Ba8P4SO (C2/m) was studied in r²SCAN+D3(BJ)-ATM, where its mean atomic volume equals 34.5 Å3/atom.

Within PBEsol, FeVNb (Imma) (+2.4% (010) biaxial strain) is found to have a mean atomic volume of 13.8 Å3/atom.

Within MS-PBEl, LuLi2GaS4 (I-4) is found to have a mean atomic volume of 22.8 Å3/atom.

Rh₂SrAs₂ (I4/mmm) (ε_[001] = +2.4%, uniaxial) was studied in CHGNet 0.3.0 (machine-learned potential), where its mean atomic volume equals 20.5 Å3/atom.

Mg3N2 (R-3c) (+1% uniaxial strain along [0001]) was studied in PBEsol, where its mean atomic volume equals 12.1 Å3/atom.

SrClBr (P4/nmm) was studied in PBEsol, where its mean atomic volume equals 30.1 Å3/atom.

Within SCAN, Mg7ZnSi4 (P-43m) is found to have a mean atomic volume of 20.4 Å3/atom.

Within AM05, AlGaBP₃ (P3m1) (+1.5% (0001) biaxial strain) is found to have a mean atomic volume of 17.7 Å3/atom.

NbTaZr₂Ge₂ (Immm) (-1.5% (001) biaxial strain) was studied in PBEsol, where its mean atomic volume equals 17.8 Å3/atom.

LuBrI₂ (P2₁/m) was studied in vdW-DF-cx (remark: doubtful: it relaxed to a cell whose proportions differ from the given one's by over 8%), where its mean atomic volume equals 33.4 Å3/atom.

V2InC (P63/mmc) was studied in r²SCAN+rVV10, where its mean atomic volume equals 13.2 Å3/atom.

Within r²SCAN+D3(BJ)-ATM, Ca₂Ba₂SiGeS₈ (Pm) is found to have a mean atomic volume of 24.8 Å3/atom.